Calculated properties

FeRh2In intermetallic in P4/mmm, No. 123, spins parallel by MS0 → net magnetization 1.05 μ_B/atom
Ba2FePbO6 (barium iron lead oxide) in Fm-3m, No. 225, at 3 GPa by LAK (remark: not the ground state) → net magnetization 0.40 μ_B/atom